Calculated properties

Within r2SCAN meta-GGA, Ba3Cu3AuSi2 (P-62m) is found to have a K0 of 48 GPa. Within r²SCAN+rVV10, In2TiTe4 (I-4) is found to have a K0 of 27 GPa. Y2AlSiO5N (C2) was studied in r2SCAN meta-GGA, where its K0 equals 130 GPa. CuSi2O5 (Pnma) was studied in r²SCAN+U+rVV10, where its K0 equals 72 GPa. Na3LiNiSn4O12 (P2/m) was studied in r2SCAN meta-GGA, where its K0 equals 71 GPa. Li2Mg30Zn8O39 (Cmmm) was studied in r2SCAN meta-GGA, where its K0 equals 161 GPa. Within r²SCAN+U+rVV10, CuGa3O5 (P2_1/m) is found to have a K0 of 180 GPa. Within r2SCAN meta-GGA, Na23Ag(CN2)12 (Cm) is found to have a K0 of 48 GPa.